Simulation summary

* monoclinic ordered Sn0.25Ge0.25Si0.5O2 in C2, no. 5: rigid-ion Morse (force field) Voigt–Reuss–Hill shear modulus 22.32 GPa, modulus of elasticity (Hill average) 26.85 GPa, frequency of the highest optical mode at Γ in the computed cell 1068 cm-1
* zinc-blende AlN: PET-OMat-S (machine-learned potential) Voigt–Reuss–Hill shear modulus 125.3 GPa, modulus of elasticity (Hill average) 308.1 GPa, c11 289.7 GPa, c12 140.4 GPa, c44 177.2 GPa, Poisson's ratio from the Hill-averaged bulk and shear moduli 0.230; vs measured: AlN (P63mc): shear modulus 137 GPa (ceramic, 298 K, hot-pressed); AlN (hexagonal, P63mc): Poisson's ratio 0.25 (ceramic); AlN (phase not stated): Young's modulus 320 GPa (ceramic, density 3.0 g/cm3)
* triclinic ordered In0.5Ga0.5AuS3 in P1, no. 1: PET-MAD-S 1.6 (machine-learned potential) Voigt–Reuss–Hill shear modulus 17.77 GPa, modulus of elasticity (Hill average) 43.59 GPa, frequency of the highest optical mode at Γ in the computed cell 351.2 cm-1, ΔH_mix relative to InAuS3 (Cc) and GaAuS3 (Cc) -2.444 meV atom⁻¹, Poisson's ratio from the Hill-averaged bulk and shear moduli 0.227, longitudinal wave velocity of the polycrystalline aggregate 2.999 km s⁻¹
* monoclinic Ga6PNAs4 in Cm, no. 8: GFN1-xTB (tight binding) Voigt–Reuss–Hill shear modulus 33.01 GPa, modulus of elasticity (Hill average) 84.25 GPa, frequency of the highest optical mode at Γ in the computed cell 375.4 cm-1
* rhombohedral indium aluminum oxide (InAlO3) in R3c, no. 161: SevenNet-l3i5+D3(BJ) (machine-learned potential) Voigt–Reuss–Hill shear modulus 97.27 GPa, modulus of elasticity (Hill average) 245.9 GPa, c11 363.2 GPa, c12 151.6 GPa, c13 86.83 GPa, c33 240.1 GPa
* monoclinic CsSrI2Cl in Pm, no. 6: PET-OMat-S+D3(BJ) (machine-learned potential) Voigt–Reuss–Hill shear modulus 5.57 GPa, modulus of elasticity (Hill average) 14.92 GPa, frequency of the highest optical mode at Γ in the computed cell 243.7 cm-1, Poisson's ratio from the Hill-averaged bulk and shear moduli 0.339, longitudinal wave velocity of the polycrystalline aggregate 2.492 km s⁻¹, S-wave velocity of the polycrystalline material 1.230 km s⁻¹
* hexagonal ordered CsMgBr1.5I1.5 in P-6m2, no. 187: PET-OMat-S (machine-learned potential) Voigt–Reuss–Hill shear modulus 3.02 GPa, modulus of elasticity (Hill average) 8.25 GPa, c11 18.70 GPa, c12 6.38 GPa, c13 3.29 GPa, c33 30.65 GPa
* orthorhombic intermetallic Co2Ni2Cu3Pd in Pmm2, no. 25: SevenNet-l3i5 (machine-learned potential) Voigt–Reuss–Hill shear modulus 64.47 GPa, modulus of elasticity (Hill average) 174.4 GPa, frequency of the highest optical mode at Γ in the computed cell 273.8 cm-1, Poisson's ratio from the Hill-averaged bulk and shear moduli 0.352, longitudinal wave velocity of the polycrystalline aggregate 5.494 km s⁻¹, S-wave velocity of the polycrystalline material 2.624 km s⁻¹
* monoclinic intermetallic Pt2AuAg in C2/m, no. 12: EAM (force field) Voigt–Reuss–Hill shear modulus 46.21 GPa, modulus of elasticity (Hill average) 129.0 GPa, Poisson's ratio from the Hill-averaged bulk and shear moduli 0.396, longitudinal wave velocity of the polycrystalline aggregate 3.806 km s⁻¹, S-wave velocity of the polycrystalline material 1.580 km s⁻¹, ΘD (elastic) 213.1 K
* trigonal Al3NPAs in P3m1, no. 156: DFT (PBEsol) Voigt–Reuss–Hill shear modulus 37.80 GPa, modulus of elasticity (Hill average) 100.0 GPa, c11 137.1 GPa, c12 70.98 GPa, c13 58.19 GPa, c33 207.3 GPa
* rhombohedral ordered Ta0.5Nb0.5Fe2Al in R-3m, no. 166: DFT (PBE) Voigt–Reuss–Hill shear modulus 134.3 GPa, modulus of elasticity (Hill average) 333.9 GPa, c11 396.3 GPa, c12 127.6 GPa, c13 126.3 GPa
* Ca3Zn6As3Bi2P in P31m: PET-OMat-S (machine-learned potential) Voigt–Reuss–Hill shear modulus 21.11 GPa, modulus of elasticity (Hill average) 55.16 GPa, frequency of the highest optical mode at Γ in the computed cell 276.3 cm-1, ΔH_mix relative to CaZn2AsBi (P3m1) and CaZn2AsP (P3m1) 2.380 meV atom⁻¹
* monoclinic calcium tin lead oxide (Ca4SnPbO8) in P2/m, no. 10: r2SCAN+rVV10 Voigt–Reuss–Hill shear modulus 66.02 GPa, modulus of elasticity (Hill average) 169.1 GPa, frequency of the highest optical mode at Γ in the computed cell 609.1 cm-1, ΔH_mix relative to Ca2PbO4 (Pbam) and Ca2SnO4 (Pbam) 3.907 meV atom⁻¹, Poisson's ratio from the Hill-averaged bulk and shear moduli 0.281, longitudinal wave velocity of the polycrystalline aggregate 6.281 km s⁻¹
* Ti3Nb3Al2C4 in P3m1: MACE-MPA-0 (machine-learned potential) Voigt–Reuss–Hill shear modulus 117.4 GPa, modulus of elasticity (Hill average) 292.1 GPa, c11 357.5 GPa, c12 123.1 GPa, c13 108.9 GPa, c33 322.4 GPa
* triclinic calcium cadmium zinc bromide (CaCdZn2Br8) in P-1, no. 2: PET-OMAD-S+D3(BJ) (machine-learned potential) Voigt–Reuss–Hill shear modulus 12.77 GPa, modulus of elasticity (Hill average) 32.88 GPa, frequency of the highest optical mode at Γ in the computed cell 241.7 cm-1, ΔH_mix relative to CdZnBr4 (C2/m) and CaZnBr4 (C2/m) 1.189 meV atom⁻¹, Poisson's ratio from the Hill-averaged bulk and shear moduli 0.288
* trigonal copper aluminum telluride (CuAlTe2) in P3m1, no. 156: DFT (PBEsol) (remark: doubtful) Voigt–Reuss–Hill shear modulus 15.09 GPa, modulus of elasticity (Hill average) 41.44 GPa, c11 74.83 GPa, c12 56.55 GPa, c13 30.11 GPa, c33 108.3 GPa
* InGa2AlSb4 in Cm: PET-OMAD-S (machine-learned potential) Voigt–Reuss–Hill shear modulus 24.87 GPa, modulus of elasticity (Hill average) 63.55 GPa, Poisson's ratio from the Hill-averaged bulk and shear moduli 0.278, Vickers hardness (empirical model) 3.755 GPa, longitudinal wave velocity of the polycrystalline aggregate 3.907 km s⁻¹, S-wave velocity of the polycrystalline material 2.167 km s⁻¹
* tetragonal Ta2Nb3CN4 in I4/mmm, no. 139: PET-OMat-S (machine-learned potential) Voigt–Reuss–Hill shear modulus 125.5 GPa, modulus of elasticity (Hill average) 329.4 GPa, c11 487.5 GPa, c12 308.1 GPa, c13 138.5 GPa, c33 504.8 GPa
* orthorhombic titanium tantalum niobium carbide (TiTa2NbC4) in Cmmm, no. 65: MACE-MPA-0 (machine-learned potential) Voigt–Reuss–Hill shear modulus 212.0 GPa, modulus of elasticity (Hill average) 525.7 GPa, Poisson's ratio from the Hill-averaged bulk and shear moduli 0.240
* orthorhombic ordered Ga0.6Al0.4P0.4As0.6 in Imm2, no. 44: PET-OMat-S (machine-learned potential) Voigt–Reuss–Hill shear modulus 42.20 GPa, modulus of elasticity (Hill average) 104.8 GPa, Poisson's ratio from the Hill-averaged bulk and shear moduli 0.242, Vickers hardness (empirical model) 6.372 GPa
* zinc-blende GaSb in F-43m, no. 216: DFT (PBE) Voigt–Reuss–Hill shear modulus 28.82 GPa, modulus of elasticity (Hill average) 71.29 GPa, c11 72.92 GPa, c12 31.27 GPa, c44 35.83 GPa, longitudinal wave velocity of the polycrystalline aggregate 3.972 km s⁻¹; vs measured: shear modulus 34 GPa (polycrystal, 298 K), Young's modulus 85 GPa (polycrystal, 298 K), C11 88.5 GPa (single crystal, 298 K, adiabatic), C12 40.33 GPa (single crystal, 293 K, ultrasonic), C44 43.3 GPa (cubic, 298 K), longitudinal speed of sound 4.3 km/s
* orthorhombic ordered PbTe0.75Se0.25 in Pmmm, no. 47: SevenNet-0 (machine-learned potential) Voigt–Reuss–Hill shear modulus 20.75 GPa, modulus of elasticity (Hill average) 52.84 GPa, Poisson's ratio from the Hill-averaged bulk and shear moduli 0.273, longitudinal wave velocity of the polycrystalline aggregate 2.909 km s⁻¹, S-wave velocity of the polycrystalline material 1.626 km s⁻¹, ΘD (elastic) 166.1 K
* monoclinic magnesium zinc cadmium oxide (MgZnCdO3) in Cm, no. 8: SevenNet-0 (machine-learned potential) Voigt–Reuss–Hill shear modulus 32.94 GPa, modulus of elasticity (Hill average) 90.02 GPa, frequency of the highest optical mode at Γ in the computed cell 537.3 cm-1, ΔH_mix relative to MgZn2O3 (Cm) and MgCd2O3 (Cm) -0.193 meV atom⁻¹, Poisson's ratio from the Hill-averaged bulk and shear moduli 0.366, longitudinal wave velocity of the polycrystalline aggregate 5.568 km s⁻¹
* monoclinic ordered Hf0.6Zr0.4S2 in C2/m, no. 12: SevenNet-l3i5+D3(BJ) (machine-learned potential) Voigt–Reuss–Hill shear modulus 27.80 GPa, modulus of elasticity (Hill average) 69.02 GPa, Poisson's ratio from the Hill-averaged bulk and shear moduli 0.241
* In4SbAsP2 in P-42m: DFT (PBE) (remark: doubtful) Voigt–Reuss–Hill shear modulus 21.54 GPa, modulus of elasticity (Hill average) 56.39 GPa, Poisson's ratio from the Hill-averaged bulk and shear moduli 0.309, Vickers hardness (empirical model) 3.253 GPa, longitudinal wave velocity of the polycrystalline aggregate 3.935 km s⁻¹, S-wave velocity of the polycrystalline material 2.069 km s⁻¹
* monoclinic Ga5N4As in Cm, no. 8: PET-MAD-S 1.6 (machine-learned potential) Voigt–Reuss–Hill shear modulus 85.72 GPa, modulus of elasticity (Hill average) 215.8 GPa, frequency of the highest optical mode at Γ in the computed cell 657.9 cm-1, Poisson's ratio from the Hill-averaged bulk and shear moduli 0.259, Vickers hardness (empirical model) 12.94 GPa, longitudinal wave velocity of the polycrystalline aggregate 6.583 km s⁻¹
* trigonal InGa2As2Sb in P3m1, no. 156: PET-MAD-S 1.6+D3(BJ) (machine-learned potential) Voigt–Reuss–Hill shear modulus 29.63 GPa, modulus of elasticity (Hill average) 75.44 GPa, c11 93.51 GPa, c12 32.81 GPa, c13 32.07 GPa, c33 120.2 GPa
* monoclinic strontium magnesium oxide (SrMgO4) in P21/c, no. 14: SevenNet-0 (machine-learned potential) Voigt–Reuss–Hill shear modulus 22.56 GPa, modulus of elasticity (Hill average) 61.41 GPa, frequency of the highest optical mode at Γ in the computed cell 897.8 cm-1, Poisson's ratio from the Hill-averaged bulk and shear moduli 0.361, longitudinal wave velocity of the polycrystalline aggregate 5.136 km s⁻¹, S-wave velocity of the polycrystalline material 2.394 km s⁻¹
* monoclinic palladium platinum arsenide (PdPtAs4) in P21/c, no. 14: PET-OMAD-S (machine-learned potential) Voigt–Reuss–Hill shear modulus 66.67 GPa, modulus of elasticity (Hill average) 170.8 GPa, frequency of the highest optical mode at Γ in the computed cell 267.9 cm-1, ΔH_mix relative to PtAs2 (Pa-3) and PdAs2 (Pa-3) -1.512 meV atom⁻¹, Poisson's ratio from the Hill-averaged bulk and shear moduli 0.281, longitudinal wave velocity of the polycrystalline aggregate 4.854 km s⁻¹
* Sr6SiGeO2 in Imm2: DFT (PBEsol) Voigt–Reuss–Hill shear modulus 17.84 GPa, modulus of elasticity (Hill average) 47.88 GPa
* monoclinic tungsten molybdenum silicide (W2MoSi6) in C2/m, no. 12: PET-MAD-S 1.6 (machine-learned potential) Voigt–Reuss–Hill shear modulus 175.1 GPa, modulus of elasticity (Hill average) 406.0 GPa, Poisson's ratio from the Hill-averaged bulk and shear moduli 0.159, longitudinal wave velocity of the polycrystalline aggregate 7.023 km s⁻¹, S-wave velocity of the polycrystalline material 4.471 km s⁻¹, ΘD (elastic) 617.5 K
* monoclinic intermetallic Au3CuSn4 in C2/m, no. 12: PET-MAD-S 1.6 (machine-learned potential) Voigt–Reuss–Hill shear modulus 24.06 GPa, modulus of elasticity (Hill average) 65.59 GPa